First-principles data

BrCoLaNb<sub>2</sub>O<sub>7</sub> (space group P4/mmm), (001) biaxial strain, ε = +0.75% | r2SCAN+SOC | near-Fermi-level density of states (DOS, window half-width ≈ 0.4 eV) 0.241 states/eV per atom | highest spin magnetic moment among all atomic sites 2.637 Bohr magnetons | maximum absolute local orbital moment 0.368 Bohr magnetons
diniobium pentoxide (space group P-1), 12 GPa | HSE06+D3 | computed bandgap energy 3.7 eV [expt.: Nb2O5 (phase not stated): band gap 3.4 eV (n-type)]